First-principles data

Formula & Space group & System & Method & Remark & Highest Γ-point phonon frequency [1/cm] \\
\hline
Al$_{5}$PtCo$_{4}$ & P4/mmm & +2.25% shear strain between [110] and [001] & MACE-MPA-0 (machine-learned potential) & without LO-TO splitting & 364 \\
Ca4Pd4ZnAg & C2/m & - & r2SCAN meta-GGA & without LO-TO splitting & 222 \\